the CH3CH2C(O)CHCHCHCH* + O* → CH3CHC(O)CHCHCHCH* + OH* step on the (111) surface of Ni was studied in RPBE//rev-vdW-DF2 (remark: the barrier may be too low, as DFT didn't follow the whole path), where its activation energy relative to the separately adsorbed reactants equals 0.75 eV. the reaction hfac* + H2O* → Hhfac* + OH* on Ir(211) (Hhfac: hexafluoroacetylacetone (enol), hfac: hexafluoroacetylacetonate) was studied in optB88-vdW//rev-vdW-DF2 (remark: the same calculation in rev-vdW-DF2 missed its lab check), where its activation energy relative to the separately adsorbed reactants equals 0.21 eV. Within RPBE//rev-vdW-DF2, conversion of surface-bound cyclo[CCH(O)CHCHCHCH] to cyclo[CCCH(O)CHCHCH] by O adatoms, with OH* as co-product, on Ru(10-11) is found to have an activation energy relative to the separately adsorbed reactants of 1.58 eV. the reaction Rh(acac)3* + H* → Rh(acac)2* + Hacac* on Rh(111) precovered with 5.1 H per nm² (1.57 nm² cell, Hacac: acetylacetone (enol), acac: acetylacetonate) was studied in RPBE//rev-vdW-DF2 (remark: the barrier may be too low, as DFT didn't follow the whole path; DFT didn't follow the whole path), where its activation energy relative to the separately adsorbed reactants equals 1.29 eV.